PtSe2, two-dimensional (2D) nanosheet, biaxially strained in plane by +4.8%; PBE; ionization energy: 5.6 eV
InAl2Sb3 in P3m1, -0.5% uniaxial strain along [0001]; PBE+D3; E_strain: 0.183 meV per atom; uniaxial stress (tension positive): -0.432 GPa
defect chalcopyrite CdIn2Se4, (100)-plane biaxial strain: +3.6%, cell clamped out of plane; PET-OMAD-S (machine-learned potential); E_strain: 13.10 meV per atom; direction-averaged in-plane stress σip (positive for tension): 1.904 GPa
TaNbPt6 in P4/mmm, no. 123; PBE; formation energy per atom: -0.5 eV/atom